[Boltzmann equation in the hybrid HSE06, with Mg's mass set to 200.6] MgHg₄Te₅ (I-4, #82), temperature: 300, mass of: Mg, mass: 200.6: mean lattice thermal conductivity at 300 K by the Boltzmann equation in HSE06, with one element's mass changed = 1.22 W/(m K), lattice thermal conductivity in its best direction at 300 K by the Boltzmann equation in HSE06, with one element's mass changed = 1.25 W/(m K), lattice thermal conductivity in its worst direction at 300 K by the Boltzmann equation in HSE06, with one element's mass changed = 1.17 W/(m K), ratio of the best direction's lattice thermal conductivity to the worst's at 300 K by the Boltzmann equation in HSE06, with one element's mass changed = 1.06, mean lattice thermal conductivity with one isotope of each element at 300 K by the Boltzmann equation in HSE06, with one element's mass changed = 1.22 W/(m K), mean width of the phonons, as a share of their frequency, at 300 K by the Boltzmann equation in HSE06, with one element's mass changed = 4.58 %
[Boltzmann equation in the hybrid HSE06, with Sb's mass set to 74.9] Mg₂InSbN₄ (Pmn2₁, #31), temperature: 300, mass of: Sb, mass: 74.9: mean lattice thermal conductivity at 300 K by the Boltzmann equation in HSE06, with one element's mass changed = 44.60 W/(m K), lattice thermal conductivity in its best direction at 300 K by the Boltzmann equation in HSE06, with one element's mass changed = 50.65 W/(m K), lattice thermal conductivity in its worst direction at 300 K by the Boltzmann equation in HSE06, with one element's mass changed = 37.09 W/(m K), ratio of the best direction's lattice thermal conductivity to the worst's at 300 K by the Boltzmann equation in HSE06, with one element's mass changed = 1.37, mean lattice thermal conductivity with one isotope of each element at 300 K by the Boltzmann equation in HSE06, with one element's mass changed = 45.58 W/(m K), mean width of the phonons, as a share of their frequency, at 300 K by the Boltzmann equation in HSE06, with one element's mass changed = 0.44 %